Simulation summary

PBEsol run on YAgSnTe3 (space group P21/m) finished: bulk modulus = 44 GPa
PBEsol run on AuPd2InSn2 (space group P-3m1) finished: bulk modulus = 83 GPa
PET-OMat-S (machine-learned potential) run on LaNiRhSn2 (space group P4/nmm) finished: bulk modulus = 98 GPa
PET-OMat-S+D3(BJ) (machine-learned potential) run on HfZrCl8 (space group P2) finished: bulk modulus = 11 GPa
PBEsol run on spinel SnGe2N4 finished: bulk modulus = 210 GPa
PBEsol run on Zr2Ni3CuGa2 (space group P3m1) finished: bulk modulus = 161 GPa
MACE-MPA-0 (machine-learned potential) run on NiGe2 (space group Fm-3m) finished: bulk modulus = 114 GPa
PET-OMat-S+D3(BJ) (machine-learned potential) run on Ge2S3Se (space group Cm) finished: bulk modulus = 16 GPa